Formula & Symmetry & Case & Functional & Remark & Result \\
\hline
Cd2 S1 Se1 & R3̄m & (112̄0)-oriented surface, 4.0 Å thick & optB86b-vdW & - & EA 4.52 eV \\
Al1 Ga1 In2 O6 & Cm & In-site Cd (4-fold site), 1-in-6 replacement & PBEsol & - & energy of substitution 2.87 eV \\
Ni3 V13 & P4/mmm & neutral Ni vacancy (site 1 of 3), 32-atom simulation cell, Ni-rich chemical potentials & PBEsol & - & formation energy E_f 2.62 eV \\
Co2 Mo2 Ni1 & I4/mmm & - & PBEsol & - & length of lattice vector a 2.600 angstrom; c-axis lattice parameter 18.24 angstrom \\
Te2GeO6 & P21/c & - & HSE06 & - & calculated band gap 5.08 eV \\
Cr1 Cu1 S2 & R3m & Cr-site Mn, 1-in-7 replacement & r2SCAN & - & length of lattice vector a 3.525 angstrom; c-axis lattice parameter 18.32 angstrom; average distance from the impurity site to the 7 nearest atoms 2.517 angstrom; atomic volume change ΔΩ/Ω_0 0.625 % \\
Mo1 S2 Se2 Ta1 & P6̄m2 & Se-site Te, 1-in-8 replacement & PET-OMat-S (machine-learned potential) & doubtful: it includes the strain energy of another functional's geometry & energy of substitution 0.62 eV \\
epsilon-Ag₃Sn & Pmmn & (100)-oriented surface, 4.8 Å thick & r2SCAN & doubtful: it includes the strain energy of another functional's geometry & surface energy per unit area 0.65 J m-2 \\